Calculated properties

compound & space group & system & theory & remark & result \\
\hline
clean (100) surface of TiN & - & reaction Mo(cht)(CO)3 → Mo(cht)(CO)2* + CO* (Mo(cht)(CO)3 = tricarbonyl(cycloheptatriene)molybdenum) at a full inhibitor layer of acetic acid (bound by AcOH → C2H3O2* + ½ H2; 5.6 per nm²), less one molecule per cell,, A = 1.78 nm², P = 10 Pa & transition-state theory on optB88-vdW//r2SCAN+rVV10 & not checked against measurements; a higher saddle may lie on the way; from a constrained structure, not a true saddle; its electronic state is in doubt; the product can fall back, so it assumes a further step that takes 1 s; with estimated vibrations & log10 of the net turnover frequency in s⁻¹ at 150 °C, neglecting competing reactions -11.7; log10 of the net turnover frequency in s⁻¹ at 250 °C, neglecting competing reactions -12.3; log10 of the net turnover frequency in s⁻¹ at 350 °C, neglecting competing reactions -12.8 \\
diamond cubic Si & - & B$_{\mathrm{Si}}$-Ni$_{\mathrm{i}}$ associate, ground-state configuration in each charge state & DFT-HSE06 & - & relaxation volume of the defect with charge 0 -12.1 Å3; lower bound over defect orientations of the formation energy change per unit tensile biaxial strain in the (001) plane, defect charge 0 68 meV/%; upper bound over defect orientations of the formation energy change per unit tensile biaxial strain in the (001) plane, defect charge 0 106 meV/%; rate of change of the formation energy with uniaxial-stress tensile strain along [110], q = 0, lowest value over orientations 23 meV/%; maximum ∂E$_{form}$/∂ε over orientations, uniaxial tension along [110] with lateral relaxation, charge state 0 56 meV/% \\
reaction Co(tmeda)* → Co* + tmeda* on Co/Si-terminated CoSi(100) & - & tmeda: tetramethylethylenediamine & rev-vdW-DF2 & DFT didn't follow the whole path & d$_{TS}$(Co-N), breaking bond 2.96 Å; magnitude of the TS imaginary frequency with the slab atoms held fixed 45 cm^-1; Q$_{ads}$^TS (Bader, net) 0.12 e; zero-point energy correction to the forward activation energy -0.03 eV \\
ALD surface step HCOOH* + O* → HCOO* + OH* on Mo(110) with 10.7 nm⁻² of preadsorbed O & - & A = 1.12 nm² & rev-vdW-DF2 & this method missed its lab check on clean surfaces' barriers; the layer rearranges into a lower form than its reference; the layer has a lower arrangement that the search missed & activation barrier from reactants adsorbed at infinite separation 0.26 eV \\
ZnGaInO$_{4}$ & P2/m, #10 & point defect Co$_{\mathrm{Ga}}$, Ga and Zn ordered in rows, charge 0, spin 2, about Cs symmetry, nucleus: O with 1 Ga at 1.88 Å, 2 Zn at 1.97 Å and 1 Co at 2.16 Å, 2.16 Å from the atom with the most spin & DD-PBE0 on HSE06 geometries & the sign means little, as η is near 1 & ¹⁷O C$_{Q}$ -2.32 MHz \\
In(acac)3 adsorbate on a clean Cu(111) slab & - & coverage 0.67 per nm², reacted: split into InC10H14O4 (on Cu) and C5H7O2 (on Cu), 2 In-O bonds opened & rev-vdW-DF2 & the same calculation in r2SCAN+rVV10 missed its lab check; other products may be lower & reactive adsorption energy relative to the gas-phase molecule (negative = exothermic) -1.86 eV \\
IrH(PF$_{3}$)$_{3}$(a) → Ir(PF$_{3}$)$_{3}$(a) + H(a) on IrAl(110)-Al/Ir & - & - & RPBE//rev-vdW-DF2 & - & E$_{a}$ from the adsorbed reactant 0.03 eV \\
Σ77 (8-23)[11-2] symmetric tilt grain boundary in CsCl-type NiAl & - & - & DFT-PBEsol & not checked against measurements & γ$_{GB}$ 1.193 J m-2 \\
LaF$_{3}$(0001) & - & ligand transfer F* + SiHCl(CH3)2 → Cl* + SiHF(CH3)2, which hands Cl to a top La atom (originally bonded to 9 F), cell area 1.33 nm² & r2SCAN+rVV10 & - & bond length of the newly formed Cl–La bond in the product state 2.96 Å \\
crystalline Mo$_{2}$(O$_{2}$CCF$_{3}$)$_{4}$ & - & molecular crystal in the P-1 structure, primitive cell of 1 formula unit & r2SCAN-D4//rev-vdW-DF2 & the same calculation in rev-vdW-DF2 missed its lab check on differences between like compounds; melting and decomposition are ignored; this method overstates metal-organics' vapor pressures, on average over tenfold; a very soft mode may overstate the entropy and pressure & log10 vapour pressure (Pa) at 25 °C -4.5; log10 vapour pressure (Pa) at 50 °C -2.7; log10 vapour pressure (Pa) at 100 °C 0.2; log10 vapour pressure (Pa) at 150 °C 2.4; temperature giving 1 Torr saturation vapor pressure over the solid 415 K \\
NH$_{2}$/H-terminated AlN(10-10) (one NH$_{2}$ on each surface Al, one H on each surface N) & - & band of the Al-N stretch of NH2 bonded to Al (mixed with the rock of NH2 bonded to Al; motion of the slab's own bonds; the higher in wavenumber of 2 such; one mode per cell) at the reacting site before the step N-H* + Hf(NMe2)4 → N-Hf(NMe2)3* + HNMe2, simulation cell of 0.9 nm² & rev-vdW-DF2 & - & mean bond distance of the stretching bonds 1.844 Å \\
the gas-phase reaction Al(CH3)3 + SiH3OSiOSiH3 → Al(Si(CH3)(OSiH3)2)(CH3)2 & - & second reactant: a molecular model of a twofold Si, which is a silylene; surface modeled: silica & ωB97M-V//ωB97X-D3(BJ) & not checked against measurements; the new group bends back onto the metal, which a surface may not allow & ΔH$_{r}$(T = 298 K) -120.6 kJ/mol; reaction free energy ΔG at 100 °C and 1 bar -50.8 kJ/mol; reaction free energy ΔG at 200 °C and 1 bar -32.0 kJ/mol; reaction free energy ΔG at 300 °C and 1 bar -13.4 kJ/mol; reaction free energy ΔG at 400 °C and 1 bar 5.1 kJ/mol \\
AgPt$_{5}$P & P4/mmm, #123 & DFT-r2SCAN optimised crystal structure & HSE06 + Boltzmann transport with a constant mean free path & not checked against measurements; the lattice has imaginary phonons at 295 K in one or more functionals & Δρ$_{⊥}$/ρ$_{0}$ (orbital, averaged over three axes, Bλ = 100 T·nm) 2.0 %; Δρ$_{⊥}$/ρ$_{0}$ (orbital, averaged over three axes, Bλ = 1000 T·nm) 52 %; orbital magnetoresistance with field parallel to current (average of three axes, B times mean free path = 100 T nm) 0.70 %; orbital magnetoresistance with field parallel to current (average of three axes, B times mean free path = 1000 T nm) 17 % \\
gaseous bis(acetylacetonato)palladium (Pd(acac)2) & - & O atom (bonded to C and Pd; one of 4 alike), isolated molecule & HSE06 ΔSCF on r2SCAN+rVV10 geometries & its lab check passed, but lacked some of these elements & O 1s binding energy (referenced to the vacuum level, calibrated to one measured line) 537.09 eV; XPS chemical shift of O 1s vs. O bonded to 2 H in H$_{2}$O(g) -2.81 eV \\
6-atom iridium cluster supported on bare β-Si$_{3}$N$_{4}$(0001) & - & lowest-energy structure found, unreacted with the surface & HSE06+D3(BJ)//r2SCAN+rVV10 & the same calculation in r2SCAN+rVV10 missed its lab check; the surface is metastable, as it has a lower form & E$_{b}$ = [n E$_{adatom}$/slab − E$_{cluster}$/slab − (n − 1) E$_{slab}$]/n 0.22 eV; cluster binding energy per atom with respect to atoms in vacuum (> 0 if bound) 6.00 eV; dissociation energy into adsorbed 4-atom and 2-atom clusters 0.05 eV \\
amorphous SiOCN with 11 at.% H (Si$_{40}$O$_{40}$N$_{18}$C$_{10}$H$_{14}$ model) & - & reaction Si-C + HF → Si-F + H-C of one molecule with one Si-C bond, averaged over 3 representative bonds & PBE0-D3(BJ) on r2SCAN+rVV10 geometries & barely checked against measurements; the glass is a bond-switching model; probably about 0.2 eV too low, to judge by coupled cluster on molecules & E(TS) − E(free molecule) − E(empty glass) 1.65 eV; activation barrier ΔE‡ referenced to the molecule's most stable precursor state at the bond 1.57 eV \\
gas-phase reaction WBr → W + Br & - & - & a collision-limit estimate on CCSD(T)//PBE0-D3(BJ) & not checked against measurements; a ground state's spin is unsure & log10 of the upper limit to the high-pressure-limit rate constant (s⁻¹) at 200 °C -23.5; log10 of the upper limit to the high-pressure-limit rate constant (s⁻¹) at 300 °C -16.9; log10 of the upper limit to the high-pressure-limit rate constant (s⁻¹) at 400 °C -12.3 \\
3C-SiC & F-43m & Sn on C's site & r2SCAN with HSE06 band edges & an unsure finite-size correction & E(+2/+3) - E$_{VBM}$ 0.32 eV; E$_{CBM}$ - E(+2/+3) 1.91 eV \\
the gas-phase reaction [ZnMe(NMe2)]2 → 2 ZnMe(NMe2) & - & - & CCSD(T)//PBE0-D3(BJ) & not checked against measurements & Δ$_{diss}$H(298 K) 143.5 kJ/mol \\
second transition state in the aqueous cleavage of the Si-N bond of SiF2-NH in the ring SiF2NH(SiH2NH)2 (a cluster model of silicon nitride) by F⁻ & - & 3 further explicit waters, etchant at 1 mol/L, associative path; at this point: 2 H transfers & ωB97M-V/SMD//B3LYP-D4 & - & WBI(Si–N_leaving) 0.54; IAO charge on the central Si atom 1.87 e; intrinsic atomic orbital (IAO) charge of the departing nitrogen -1.11 e \\
F⁺ elimination from WF$_{2}$Cl$_{2}$⁺ in vacuum to yield WFCl$_{2}$ & - & - & ωB97M-V//ωB97X-D3(BJ) & not checked against measurements & 0 K dissociation energy 14.15 eV \\
atomic nitrogen on Ir(111) & - & least strongly bound atom of the N adlayer (5.2 nm⁻², 3 per cell), lowest-energy site, other adatoms remaining on the surface & rev-vdW-DF2 & metastable, as a structure with two adatoms bonded lies lower & maximum host-atom displacement induced by all N atoms in the cell 0.08 Å; elastic energy stored in the cell's host lattice by all its nitrogen atoms 0.32 eV \\
amorphous SiBCN with 8 at.% H (Si$_{28}$B$_{24}$N$_{54}$C$_{8}$H$_{10}$ model) & - & reaction B-N + H2 → B-H + H-N of one molecule with one B-N bond, at one 1.46 Å bond picked as typical, with the attacked B bonded to 2 N and 1 C, and the leaving N to 2 B and 1 Si at angles of 113° and 137° to the bond, at the transition state & r2SCAN+rVV10 & the glass is a bond-switching model; other bonds change too & Bader atomic charge Q of the attacked boron centre 2.05 e; Bader effective charge of the departing N atom -2.01 e; partial charge (Bader) on the attacking H of the molecule -0.41 e; QTAIM charge of the transferred H atom 0.19 e \\
polar Pca2₁ ZrO$_{2}$ containing Fe on 18.8% of cation sites together with compensating O-site vacancies on 4.69% of O sites & - & σ = 0, Zr$_{26}$Fe$_{6}$O$_{61}$ SQS (one configuration), homogeneous P reversal through Pbcm, O anions traversing the metal planes & r2SCAN+rVV10 & - & average volume per cation in the transition-state structure 32.52 Å3; calculated E$_{gap}$ (at the transition state) 1.51 eV \\
amorphous HfO$_{2}$/amorphous SiO$_{2}$ heterostructure & - & O atom (bonded to 2 Si at 1.62 to 1.69 Å and 1 Hf at 2.40 Å; 2.5 Å from the defect's centre; 0.8 Å into the amorphous SiO2 from the interface) at an O vacancy with added F (charge +1; 0.1 Å into the amorphous HfO2 from the interface) in a stack & r2SCAN ΔSCF on HSE06 geometries & atoms' shifts narrowly missed their lab check; one small model of the interface; includes this model's interface dipole & O 1s XPS peak shift toward higher binding energy from the average position inside the amorphous HfO$_{2}$ before the defect is introduced 3.05 eV \\
antiparallel bilayer of SnSe2 on HfSe2 midway between AbC AcB and AbC BaC stacking & - & site order bottom to top, uppercase = anion, coherently strained layers & HSE06-D3(BJ) on r2SCAN+rVV10 geometries & not checked against measurements & potential step ΔV (upper minus lower vacuum) -7.3 mV \\
the reaction SiN* → N* + Si* on Al-terminated γ-TiAl(110) & - & - & rev-vdW-DF2 & this method missed its lab check & E$_{a}$ from the adsorbed reactant 0.29 eV \\
one Bi atom on free-standing monolayer 1H-TaS2 with one Ta vacancy & - & where it lands & rev-vdW-DF2 & - & net atomic charge of Bi from Bader analysis 1.07 e; local magnetic moment on the Bi atom from Hirshfeld partitioning 0.00 μ_B; net magnetic moment (spin) 0 μ_B; shortest Bi–S distance d$_{min}$ 2.56 Å \\
a free-standing (111) film of 5 cation layers cut from polar orthorhombic (Pca21) HfO2 & - & polar axis c, with 2 H2O taken up on each face per 45 Å² cell & r2SCAN+rVV10 & not checked against measurements & mean metal–OH distance for OH bonded to 2 metal atoms at the negative polar face 2.12 Å; mean Bader charge on OH bonded to 2 cations at the negative polar face -0.67 e \\
the gas-phase reaction Mg(OtBu)2 + H2O → Mg(OH)(OtBu) + tBuOH & - & - & PBE0-D3(BJ) & not checked against measurements & 298 K reaction enthalpy 2.3 kJ/mol; reaction entropy at 298 K and 1 bar 31 J/(mol K) \\
gas-phase dissociation Ni(OMe)2 → Ni(OMe) + OCH3 & - & - & ωB97M-V//ωB97X-D3(BJ) & not checked against measurements; unsure, as CCSD(T) disagrees & BDE at 0 K 3.57 eV \\
reaction Ni(PF$_{3}$)$_{4}$(gas) + 2 SiH$_{3}$N(CH$_{3}$)$_{2}$(gas) ⟶ NiSi$_{2}$(solid) + 4 PF$_{3}$(gas) + 2 CH$_{3}$NCH$_{2}$(gas) + 4 H$_{2}$(gas) & - & - & CCSD(T) with measured sublimation enthalpies and rev-vdW-DF2's formation energy of the solid & - & ΔH(298 K) of reaction 2.98 eV \\